DFT results

At the TM level, NbP2 (space group C2/m) shows a formation energy from the elements of -0.77 eV/atom.

At the PET-OMat-S (machine-learned potential) level, Fe₂Pt₃Co (space group P4/mmm) shows a C44 of 107.7 GPa, a maximum zone-centre vibrational frequency of the computational cell of 243.1 cm-1, a polycrystalline Poisson's ratio ν (Hill average) of 0.286, a polycrystalline longitudinal sound velocity of 4.419 km s⁻¹, a polycrystalline transverse sound velocity of 2.421 km s⁻¹ and a Debye temperature from elastic constants of 335.0 K.